reaction Ru(tmm)* → Ru(CH2C(CH)CH2)* + H* on Ru(10-15), tmm: trimethylenemethane; rev-vdW-DF2; C-H distance in the transition state (breaking bond) 1.57 Å; magnitude of the transition state's imaginary frequency (rigid slab) 831 cm-1; net Bader charge on the adsorbate in the transition state -0.54 e; zero-point correction to the forward barrier -0.16 eV